Computed values

[PBEsol+D3(BJ)] purple plague (AuAl2) in Fm-3m, Na substituting for Al, 12.5% Na: density of states within about 0.4 eV of the Fermi energy = 0.329 states/eV per atom
[PET-MAD-S 1.6 (machine-learned potential)] trigonal Al3BN2P2 in P3m1, #156, (11-20)-oriented surface, 6.6 Å slab: surface energy σ = 0.75 J/m^2
[MS1] Pt10ZnHgAl4 in Immm: density of states within about 0.4 eV of the Fermi energy = 0.206 states/eV per atom
[HSE] trigonal In3Sb2 in P-3m1, #164, (10-10)-oriented surface, 12.7 Å slab (remark: doubtful: it includes the strain energy of another functional's geometry): surface energy σ = 0.37 J/m^2
[HSE] NbNi3, (001) film, about 14 Å thick, with Sb for the outermost Nb: density of states within about 0.2 eV of the Fermi energy = 0.383 states/eV per atom
[HSE] tetragonal Mg2N4SiSn in I-42m, #121, Al-for-Si substitution (Al_Si), 1 of 5 replaced: calculated largest energy gap near the Fermi level = 2.588 eV, calculated HOMO-LUMO gap = 0.000 eV
[r²SCAN] monoclinic Mo5N8V3 in P2/m, #10, neutral N-site vacancy (v_N) (site 2 of 4), 32 atoms per supercell: avg. 1NN radial relaxation around the defect (+ outward, − inward) = 0.009 Å, displacement d_max of the most displaced host atom = 0.073 Å
[r²SCAN] orthorhombic Rh5Sr2Zn5 in Pmmm, #47, neutral Rh-site vacancy (V_Rh) (next to 3 Rh and 5 Zn), 24 atoms per supercell: avg. 1NN radial relaxation around the defect (+ outward, − inward) = 0.035 Å, displacement d_max of the most displaced host atom = 0.152 Å